Computed values

We ran B3LYP-D4/C-PCM on the second intermediate in the F⁻-mediated aqueous cleavage of the Ti-O bond of the TiO<sub>2</sub> model cluster Ti(OH)F<sub>2</sub>-OTi(OH)<sub>3</sub> (3 further explicit waters, etchant at 1 mol/L, a path on which the metal first binds the new group; at this point: with the bond whole and a new group other than water on the metal) and found that its interatomic distance r(Ti-O) for the bond to the departing group is 2.042 angstrom.